Calculated properties

1. Ge(100)-(2×1) with one OH and one H on each dimer, all OH on the same side of the dimer row, recoil ejection of GeH from the surface, kick along the outward normal to the group GeH as a whole, which has 3 Ge-Ge bonds to the surface and whose Ge lies 2.12 Å below the highest atom, 1.28 nm² cell at 0 K, one trajectory after a recoil of 8.223 eV: r2SCAN molecular dynamics m(GeH) within the atomic spheres at t = 124.71 fs 0.22 μB, m(GeH) within the atomic spheres at t = 154.81 fs 0.33 μB, m(GeH) within the atomic spheres at t = 187.88 fs 0.32 μB